Simulation summary

Pd₃Ni₁₃ (P6̄m2), 10 GPa
functional: GGA-PBEsol
relative volume change: -4.022 %